Computed values

Crystal, Symmetry, Case, Functional, Remark, Result
Sr2Ca2Bi2S, I4/mmm, -, r²SCAN with spin–orbit coupling, "The undoped crystal's own electrons and holes change the coefficient by 10 μV/K or more up to 10¹⁸ per cm³ at 900 K, and the second set's often at heavier doping and lower temperature too. Those values hang on the gap, and on giving electrons and holes the same relaxation time. r2SCAN usually makes a gap too narrow", σ_aa/τ at zero doping and T = 300 K 2.6e-06 ×10¹⁸ per Ω m s; σ_aa/τ at zero doping and T = 600 K 0.0048 ×10¹⁸ per Ω m s; σ_aa/τ at zero doping and T = 900 K 0.081 ×10¹⁸ per Ω m s; relaxation-time-normalized electrical conductivity of the undoped crystal parallel to the c axis at room temperature 2.8e-06 ×10¹⁸ per Ω m s; relaxation-time-normalized electrical conductivity of the undoped crystal parallel to the c axis at 600 K 0.0038 ×10¹⁸ per Ω m s; relaxation-time-normalized electrical conductivity of the undoped crystal parallel to the c axis at 900 K 0.053 ×10¹⁸ per Ω m s
CaLaPS, R3m, evaluated at temperature T = 600 K, r²SCAN+rVV10, -, median mean free path Λ of thermal energy carriers 16 nm; median v_g of heat-carrying phonons 2.5 km/s; median phonon scattering time for heat-carrying modes 5.4 ps